DFT results

Within r²SCAN, Mg5Ag4In (P4/mmm) is found to have a volume of 18.9 Å³/atom.